Simulation summary

Task: estimate the r2SCAN+rVV10 result for a Si dopant on a Se site (Si_Se) in 1T-tin diselenide (on 1 of 18 sublattice sites).
Answer: substitution energy 2.58 eV

Q: What does r2SCAN+SOC give for a (100)-oriented tetragonal AlPtLaSi2 surface (I4mm) (t_film = 10.9 Å)?
A: The calculated band gap is 0.00 eV.

Q: What does DFT-HSE06 give for orthorhombic Sc8Te3Se (Amm2)?
A: The formation energy is -0.88 eV/atom.

Task: estimate the LAK result for a (100)-oriented monoclinic Sn4PbSe5 surface (C2/m) (t_film = 6.1 Å) (remark: doubtful: it includes the strain energy of another functional's geometry).
Answer: surface energy 0.18 J/m2

Task: estimate the DFT-r2SCAN result for Rh2AgZn3 (P4/mmm).
Answer: density of states within about 0.4 eV of the Fermi level 0.275 states/eV per atom

Q: What does r2SCAN+rVV10 give for orthorhombic MgSrSi (Pnma)?
A: The calculated widest gap near the Fermi level is 0.213 eV and the calculated gap between filled and empty levels is 0.213 eV.

Q: What does DFT (LDA) give for a (110)-oriented cubic BiIrSc surface (F-43m) (t_film = 11.3 Å)?
A: The work function is 4.05 eV.

Q: What does DFT-PBEsol give for a (110)-oriented tetragonal Al2IrRu3Ta2 surface (P4mm) (t_film = 4.3 Å)?
A: The work function is 4.72 eV.

Task: estimate the DFT-r2SCAN result for rhombohedral Sc8C3Se4O (R-3m).
Answer: lattice constant a 6.980 Å and lattice constant c 18.24 Å

Task: estimate the HISS result for the (001) surface of K2TlCl3 (Immm) (20.0 Å film).
Answer: electron affinity 0.98 eV

Q: What does DFT-r2SCAN give for the (101) surface of Pt2AgZn2 (P4/mbm) (10.5 Å film)?
A: The work function is 4.47 eV.

Task: estimate the DFT (LDA) result for the (010) surface of K2PdS2 (Cmc21) (22.9 Å film).
Answer: ionization potential 3.39 eV

Q: What does PET-MAD-S 1.6+D3(BJ) (machine-learned potential) give for orthorhombic VNb2In4PO16 (Imm2)?
A: The volume is 13.6 Å³/atom.

Task: estimate the r2SCAN+SOC result for neutral antisite Pt on the Zn sublattice (Pt_Zn) (site 1 of 5) in tetragonal Zn7PtSr2 (P-4m2) (vs. pure elements, 30 atoms/cell) (remark: doubtful: it includes the strain energy of another functional's geometry).
Answer: formation energy -1.10 eV

Q: What does DFT (LDA) give for cubic Bi5Se8 (F-43m)?
A: The volume is 32.0 Å³/atom.

Q: What does AM05 give for a Sc dopant on a Hf site (Sc_Hf) in cubic Ag3HfS4 (P-43m) (on 1 of 4 sublattice sites) (remark: doubtful: it includes the strain energy of another functional's geometry)?
A: The substitution energy is 1.18 eV.